crystal & case & method & remark & migration barrier of the pair of substitutional Cu and a vacancy on Rh sites (along [-101]) [eV] & migration barrier of the pair of substitutional Cu and a vacancy on Rh sites (along [1-21]) [eV] & migration barrier of the Cu interstitial or interstitialcy (along [-101]) [eV] & migration barrier of the Cu interstitial or interstitialcy (along [1-21]) [eV] \\
\hline
Cu diffusion along the coincidence interface of Rh(111) with β-Si3N4(0001) & coincidence-site match of 25:3 surface cells, θ = 30°, Si3N4 strain 2%, 2% & RPBE & the same calculation in r2SCAN missed its lab check; an idealized interface & 1.82 & 1.82 & 1.99 & 1.99 \\